Calculated properties

Within r2SCAN, an O vacancy in amorphous In-Si oxide (In:Si = 5:1) (remark: a learned potential made the glass; not checked against measurements) is found to have a standard deviation over sites of the lowest single-hop vacancy migration barrier, charge +2 of 0.42 eV.
interstitial F in amorphous Ga-Zn-O with an Ga/Zn atomic ratio of 1/1 was studied in r2SCAN (remark: a learned potential made the glass; not checked against measurements; a lower hop is often missed; one hop doesn't show how mobile it is), where its site-to-site standard deviation of the lowest single-hop migration barrier of F in charge state -1 equals 0.45 eV.
Within HISS, oxygen vacancy in amorphous indium–hafnium–zinc oxide (In:Hf:Zn atomic ratio 3:1:2) (remark: a learned potential made the glass; not checked against measurements) is found to have a standard deviation over sites of the lowest single-hop vacancy migration barrier, charge +2 of 0.34 eV.
Within HSE06, H interstitial in 3:1:2 (In:Sn:Zn) amorphous In-Sn-Zn oxide (remark: a learned potential made the glass; not checked against measurements; only 6 of 18 sites gave a value; in r2SCAN it would probably ionise first at some sites; a larger cell would probably lower r2SCAN's barrier at most sites) is found to have a standard deviation among sites of the lowest single-hop barrier for hydrogen hopping from a metal to a hydroxyl, charge state -1 of 0.33 eV.
O interstitial in 3:1:1 (In:Ga:Zn) amorphous In-Ga-Zn oxide was studied in HSE06 (remark: a learned potential made the glass; not checked against measurements; it may sooner change its charge at most sites; a lower hop is often missed), where its standard deviation over sites of the lowest single-hop barrier (charge -2, the spare oxide ion moves on) equals 0.37 eV and its standard deviation over sites of the lowest single-hop barrier (charge 0, the O-O bond passes to another pair of O) equals 0.24 eV.
O interstitial in 2:1:3 (In:Ga:Zn) amorphous In-Ga-Zn oxide was studied in HISS (remark: a learned potential made the glass; not checked against measurements; it may sooner change its charge at some sites; a lower hop is often missed; the sites that gave a value needn't be typical), where its standard deviation over sites of the lowest single-hop barrier (charge -2, the spare oxide ion moves on) equals 0.53 eV.
Within HISS, an O vacancy in amorphous Ga-Zn oxide (Ga:Zn = 5:1) (remark: a learned potential made the glass; not checked against measurements) is found to have a standard deviation over sites of the lowest single-hop vacancy migration barrier, charge +2 of 0.44 eV.